First-principles data

Compound; Space group; Functional; Remark; top zone-centre optical mode [cm⁻¹]
barium indium antimonide BaIn2Sb; P4mm, tetragonal; HSE06; without LO-TO splitting; 133